[r²SCAN] CaAuZn₃ [I4mm, #107]: atomic volume = 19.2 Å3/atom